Computed values

RPBE gives hexagonal WO3 (P6/mmm) (remark: doubtful: it includes the strain energy of another functional's geometry) a relative total energy (P-421m phase taken as zero) of 41.45 meV atom⁻¹.